Calculated properties

Formula, Theory, Remark, Segregation energy from the same defect in bulk IrAl (negative if bound) [eV]
diffusion of the interstitial O along the Σ3 (112)[1-10] symmetric tilt grain boundary in CsCl-type IrAl, DFT-r2SCAN, not checked against measurements, -1.87